Simulation summary

WMoN2 (space group P3m1), +1.5% shear strain between [1-100] and [11-20]
functional: r2SCAN
mean nearest-neighbour distance: 2.154 Å
shortest center-to-vertex distance in the W coordination polyhedron: 2.120 Å
distance from W to its farthest first-shell neighbor: 2.260 Å

SnTiS₄ (space group P2/m), same cell size and shape as HfSnS₄
functional: r2SCAN+rVV10
electronic DOS in a window of about ±0.2 eV centered on the Fermi energy: 0.101 states/eV per atom